vacant oxygen site near the boundary between the Al2O3 overlayer and gallium-terminated GaAs(001), 0.1 Å into the amorphous Al2O3 from interface 2, the lower cation-terminated (001) face of GaAs against Al2O3, at a site bonded to 1 Al + 2 Ga; HSE06 (remark: one site in one model; one charge is only metastable; the glass itself may hold the carrier; this method missed its lab check; includes rebonding); vertical level above valence band of GaAs (charge -2 to -1) 0.98 eV; relaxation energy after the vertical transition (charge -2 to -1) 0.63 eV; mass-weighted displacement ΔQ between the charge states (-1/-2) 4.6 amu^½ Å